Simulation summary

r²SCAN run on orthorhombic FeNiRhIr [Pmm2] finished: plasma energy ħω_p = 4.20 eV, r.m.s. Fermi speed = 3.68 ×10⁵ m/s, figure of merit ρ0λ = 11.1 ×10⁻¹⁶ Ω m², minimum plasma frequency = 3.76 eV, maximum plasma energy ħω_p = 4.44 eV, product of bulk resistivity and mean free path (ρ0λ) along the optimal axis = 10.2 ×10⁻¹⁶ Ω m²
r²SCAN run on Mo2RhIr5 [Amm2] finished: plasma energy ħω_p = 5.16 eV, r.m.s. Fermi speed = 5.01 ×10⁵ m/s, figure of merit ρ0λ = 9.89 ×10⁻¹⁶ Ω m², minimum plasma frequency = 4.90 eV, maximum plasma energy ħω_p = 5.41 eV, product of bulk resistivity and mean free path (ρ0λ) along the optimal axis = 9.22 ×10⁻¹⁶ Ω m²
r²SCAN run on tetragonal Zr4CoZn3 [P4/mmm] finished: plasma energy ħω_p = 2.03 eV, r.m.s. Fermi speed = 2.46 ×10⁵ m/s, figure of merit ρ0λ = 32.1 ×10⁻¹⁶ Ω m², minimum plasma frequency = 1.19 eV, maximum plasma energy ħω_p = 2.34 eV, product of bulk resistivity and mean free path (ρ0λ) along the optimal axis = 24.6 ×10⁻¹⁶ Ω m²
r²SCAN run on Y2ZnIn2 [C2/m] finished: plasma energy ħω_p = 2.82 eV, r.m.s. Fermi speed = 4.10 ×10⁵ m/s, figure of merit ρ0λ = 27.3 ×10⁻¹⁶ Ω m², minimum plasma frequency = 2.62 eV, maximum plasma energy ħω_p = 2.94 eV, product of bulk resistivity and mean free path (ρ0λ) along the optimal axis = 25.1 ×10⁻¹⁶ Ω m²
r²SCAN run on hexagonal Zr5CuGe3 [P6_3/mcm] finished: plasma energy ħω_p = 2.85 eV, r.m.s. Fermi speed = 2.93 ×10⁵ m/s, figure of merit ρ0λ = 19.4 ×10⁻¹⁶ Ω m², minimum plasma frequency = 1.97 eV, maximum plasma energy ħω_p = 4.07 eV, product of bulk resistivity and mean free path (ρ0λ) along the optimal axis = 10.1 ×10⁻¹⁶ Ω m²
r²SCAN run on orthorhombic Cr2MnIrN [Pmm2] finished: plasma energy ħω_p = 2.96 eV, r.m.s. Fermi speed = 2.28 ×10⁵ m/s, figure of merit ρ0λ = 15.1 ×10⁻¹⁶ Ω m², minimum plasma frequency = 1.92 eV, maximum plasma energy ħω_p = 3.79 eV, product of bulk resistivity and mean free path (ρ0λ) along the optimal axis = 9.89 ×10⁻¹⁶ Ω m²
r²SCAN run on cubic ScCuAgGa [F-43m] finished: plasma energy ħω_p = 5.01 eV, r.m.s. Fermi speed = 6.77 ×10⁵ m/s, figure of merit ρ0λ = 13.8 ×10⁻¹⁶ Ω m²
r²SCAN run on SrAu11Ga [C2/m] finished: plasma energy ħω_p = 4.88 eV, r.m.s. Fermi speed = 8.44 ×10⁵ m/s, figure of merit ρ0λ = 18.2 ×10⁻¹⁶ Ω m², minimum plasma frequency = 4.37 eV, maximum plasma energy ħω_p = 5.41 eV, product of bulk resistivity and mean free path (ρ0λ) along the optimal axis = 15.0 ×10⁻¹⁶ Ω m²
r²SCAN run on hexagonal LaAu2Ge [P6_3/mmc] finished: plasma energy ħω_p = 4.44 eV, r.m.s. Fermi speed = 5.70 ×10⁵ m/s, figure of merit ρ0λ = 15.5 ×10⁻¹⁶ Ω m², minimum plasma frequency = 2.97 eV, maximum plasma energy ħω_p = 5.02 eV, product of bulk resistivity and mean free path (ρ0λ) along the optimal axis = 12.5 ×10⁻¹⁶ Ω m²
r²SCAN+rVV10 run on Ta2SeS3 [P-6m2] finished: plasma energy ħω_p = 2.12 eV, r.m.s. Fermi speed = 2.73 ×10⁵ m/s, figure of merit ρ0λ = 32.9 ×10⁻¹⁶ Ω m², minimum plasma frequency = 0.89 eV, maximum plasma energy ħω_p = 2.52 eV, product of bulk resistivity and mean free path (ρ0λ) along the optimal axis = 24.0 ×10⁻¹⁶ Ω m²
r²SCAN run on orthorhombic Gd2YMg3RhIr2 [Amm2] finished: plasma energy ħω_p = 2.70 eV, r.m.s. Fermi speed = 3.74 ×10⁵ m/s, figure of merit ρ0λ = 28.3 ×10⁻¹⁶ Ω m², minimum plasma frequency = 2.39 eV, maximum plasma energy ħω_p = 3.13 eV, product of bulk resistivity and mean free path (ρ0λ) along the optimal axis = 21.8 ×10⁻¹⁶ Ω m²
r²SCAN run on YSc2 [Cm] finished: plasma energy ħω_p = 2.59 eV, r.m.s. Fermi speed = 2.87 ×10⁵ m/s, figure of merit ρ0λ = 22.1 ×10⁻¹⁶ Ω m², minimum plasma frequency = 2.31 eV, maximum plasma energy ħω_p = 2.89 eV, product of bulk resistivity and mean free path (ρ0λ) along the optimal axis = 18.2 ×10⁻¹⁶ Ω m²
r²SCAN run on tetragonal SrSc2Pt3 [P4/mmm] finished: plasma energy ħω_p = 5.78 eV, r.m.s. Fermi speed = 6.94 ×10⁵ m/s, figure of merit ρ0λ = 10.8 ×10⁻¹⁶ Ω m², minimum plasma frequency = 4.67 eV, maximum plasma energy ħω_p = 6.26 eV, product of bulk resistivity and mean free path (ρ0λ) along the optimal axis = 9.74 ×10⁻¹⁶ Ω m²
r²SCAN+rVV10 run on monoclinic Tl3Mn2ScTe6 [C2/m] finished: plasma energy ħω_p = 2.44 eV, r.m.s. Fermi speed = 4.17 ×10⁵ m/s, figure of merit ρ0λ = 38.3 ×10⁻¹⁶ Ω m², minimum plasma frequency = 2.22 eV, maximum plasma energy ħω_p = 2.75 eV, product of bulk resistivity and mean free path (ρ0λ) along the optimal axis = 29.8 ×10⁻¹⁶ Ω m²
r²SCAN run on TiTa3Ge2C2 [P3m1] finished: plasma energy ħω_p = 4.57 eV, r.m.s. Fermi speed = 4.92 ×10⁵ m/s, figure of merit ρ0λ = 13.5 ×10⁻¹⁶ Ω m², minimum plasma frequency = 3.63 eV, maximum plasma energy ħω_p = 4.98 eV, product of bulk resistivity and mean free path (ρ0λ) along the optimal axis = 11.2 ×10⁻¹⁶ Ω m²
r²SCAN run on tetragonal CaCo2Zn9 [I4_1/amd] finished: plasma energy ħω_p = 2.69 eV, r.m.s. Fermi speed = 3.19 ×10⁵ m/s, figure of merit ρ0λ = 23.8 ×10⁻¹⁶ Ω m², minimum plasma frequency = 2.41 eV, maximum plasma energy ħω_p = 2.82 eV, product of bulk resistivity and mean free path (ρ0λ) along the optimal axis = 21.7 ×10⁻¹⁶ Ω m²
r²SCAN+U run on triclinic Yb2CoOsO6 [P-1] finished: plasma energy ħω_p = 0.41 eV, r.m.s. Fermi speed = 0.24 ×10⁵ m/s, figure of merit ρ0λ = 81.6 ×10⁻¹⁶ Ω m², minimum plasma frequency = 0.17 eV, maximum plasma energy ħω_p = 0.65 eV, product of bulk resistivity and mean free path (ρ0λ) along the optimal axis = 37.5 ×10⁻¹⁶ Ω m²
r²SCAN run on trigonal BaAu8Bi3 [P3m1] finished: plasma energy ħω_p = 2.84 eV, r.m.s. Fermi speed = 5.51 ×10⁵ m/s, figure of merit ρ0λ = 35.5 ×10⁻¹⁶ Ω m², minimum plasma frequency = 2.54 eV, maximum plasma energy ħω_p = 2.98 eV, product of bulk resistivity and mean free path (ρ0λ) along the optimal axis = 32.6 ×10⁻¹⁶ Ω m²
r²SCAN+rVV10 run on Sr2Pd3Sb3 [Immm] finished: plasma energy ħω_p = 3.30 eV, r.m.s. Fermi speed = 5.80 ×10⁵ m/s, figure of merit ρ0λ = 29.1 ×10⁻¹⁶ Ω m², minimum plasma frequency = 2.78 eV, maximum plasma energy ħω_p = 3.62 eV, product of bulk resistivity and mean free path (ρ0λ) along the optimal axis = 24.1 ×10⁻¹⁶ Ω m²
r²SCAN run on L21 Ni2MnSn finished: plasma energy ħω_p = 6.25 eV, r.m.s. Fermi speed = 6.40 ×10⁵ m/s, figure of merit ρ0λ = 8.72 ×10⁻¹⁶ Ω m², degree of spin polarization of the current = 52 %
r²SCAN run on CsCl-type LuAu finished: plasma energy ħω_p = 6.32 eV, r.m.s. Fermi speed = 8.56 ×10⁵ m/s, figure of merit ρ0λ = 10.9 ×10⁻¹⁶ Ω m²
r²SCAN run on triclinic Ti4Ta2Nb5 [P-1] finished: plasma energy ħω_p = 3.99 eV, r.m.s. Fermi speed = 2.71 ×10⁵ m/s, figure of merit ρ0λ = 9.24 ×10⁻¹⁶ Ω m², minimum plasma frequency = 3.77 eV, maximum plasma energy ħω_p = 4.28 eV, product of bulk resistivity and mean free path (ρ0λ) along the optimal axis = 8.17 ×10⁻¹⁶ Ω m²
r²SCAN run on Sr4Cu2Al3 [C2/m] finished: plasma energy ħω_p = 2.92 eV, r.m.s. Fermi speed = 4.02 ×10⁵ m/s, figure of merit ρ0λ = 25.9 ×10⁻¹⁶ Ω m², minimum plasma frequency = 2.29 eV, maximum plasma energy ħω_p = 3.61 eV, product of bulk resistivity and mean free path (ρ0λ) along the optimal axis = 20.4 ×10⁻¹⁶ Ω m²
r²SCAN run on YRh2P [Cmcm] finished: plasma energy ħω_p = 3.55 eV, r.m.s. Fermi speed = 4.57 ×10⁵ m/s, figure of merit ρ0λ = 19.4 ×10⁻¹⁶ Ω m², minimum plasma frequency = 2.87 eV, maximum plasma energy ħω_p = 4.23 eV, product of bulk resistivity and mean free path (ρ0λ) along the optimal axis = 14.4 ×10⁻¹⁶ Ω m²